{"compound": "Ba₄Li₃H₁₀", "space_group": "#139", "method": "r2SCAN, for the best-conducting or the mean polarisation", "ħω at interband Im ε = 1 (best-conducting or mean polarization) [eV]": 0.93}
{"compound": "LaCa₄Te₅", "space_group": "#87", "method": "r2SCAN, for the best-conducting or the mean polarisation", "ħω at interband Im ε = 1 (best-conducting or mean polarization) [eV]": 0.45, "energy of the first plasmon for the polarisation of highest conductivity or averaged over polarisations [eV]": 0.98}
{"compound": "Sc₃Se₄", "space_group": "#160", "method": "r2SCAN, for the best-conducting or the mean polarisation", "ħω at interband Im ε = 1 (best-conducting or mean polarization) [eV]": 0.57}
{"compound": "Dy2V2O7", "space_group": "Fd-3m", "method": "r2SCAN, for the best-conducting or the mean polarisation", "ħω at interband Im ε = 1 (best-conducting or mean polarization) [eV]": 0.46}
{"compound": "InSbS₂", "space_group": "#166", "method": "r2SCAN+rVV10, for the best-conducting or the mean polarisation", "ħω at interband Im ε = 1 (best-conducting or mean polarization) [eV]": 1.13}
{"compound": "Sc₃Te₄", "space_group": "#160", "method": "r2SCAN, for the best-conducting or the mean polarisation", "ħω at interband Im ε = 1 (best-conducting or mean polarization) [eV]": 0.44}
{"compound": "Nb₄TaBa₂O₉", "space_group": "#123", "method": "r2SCAN, for the best-conducting or the mean polarisation", "ħω at interband Im ε = 1 (best-conducting or mean polarization) [eV]": 0.69}